Simulation summary

[HSE06] rhombohedral Al2PSb(11-20) (space group R3m), 10.3 Å film: calculated smallest direct gap = 1.461 eV
[HSEsol] hexagonal InScS2(11-20) (space group P63/mmc), 9.2 Å film: calculated smallest direct gap = 1.852 eV
[r2SCAN+rVV10] triclinic VNICl3 (space group P-1), nanosheet, 1 layer: calculated smallest direct gap = 1.448 eV
[HSE06] tetragonal Fr2AsOF5 (space group I4mm): calculated smallest direct gap = 5.265 eV, hole mass (harmonic mean over directions) = 2.853 m_e
[HSE06] hexagonal CuBa2LiP2(11-20) (space group P-6m2), 10.7 Å film: calculated smallest direct gap = 1.341 eV
[PBEsol] cubic PbRa2TeO6(110) (space group Fm-3m), 6.2 Å film: calculated smallest direct gap = 2.447 eV
[r2SCAN+rVV10] trigonal Zn2KRbP2(11-20) (space group P-3m1), 10.1 Å film: calculated smallest direct gap = 1.567 eV
[HISS] trigonal Sr2CN2F2(11-20) (space group P-3m1), 8.0 Å film: calculated smallest direct gap = 4.274 eV
[HSE06] rhombohedral La2PAs(11-20) (space group R-3m), 8.5 Å film: calculated smallest direct gap = 0.857 eV
[r2SCAN+rVV10] BaSe2O5 (space group C2/c): calculated smallest direct gap = 3.678 eV
[PBEsol] tetragonal SnPb4S5(100) (space group I4/m), 18.6 Å film (remark: doubtful: the cells may differ in a second way, such as a distortion that only some of them made, so their differences needn't come from the stated change): calculated smallest direct gap = 0.614 eV
[HSE06+D3] trigonal PdLi2Br6 (space group P-31m), nanosheet, 2 layers: calculated smallest direct gap = 2.378 eV